elemental silicon-I, interstitial Mo, charge +1, spin 1/2, about C3v symmetry, nucleus: Si with 4 Si at 2.36 to 2.37 Å, 5.93 Å from the atom with the most spin, mean of 3 alike
functional: r2SCAN on HSE06 geometries
remark: sensitive to the k-mesh
Voronoi atomic spin population ρ: 0.009 electrons